First-principles data

tetragonal Ti₂Mo₂N₃ (space group I4/mmm, tetragonal), (100) facet, 10.5 Å film
functional: r2SCAN
average nearest-neighbor distance: 2.053 angstrom
vertical distance between the film's topmost and bottommost nuclei: 8.681 angstrom
separation of the closest pair of atoms: 1.972 angstrom

Cu3Ag3Sn2Sb2 (space group Pm)
functional: PBEsol
calculated E_gap: 0.00 eV